Simulation summary

| Formula | Symmetry | Case | Functional | E_vac − E_VBM [eV] |
|---|---|---|---|---|
| rhombohedral TeSe2 | R-3m, #166 | two-dimensional (2D) nanosheet, 5 layers | MGGAC | 5.8 |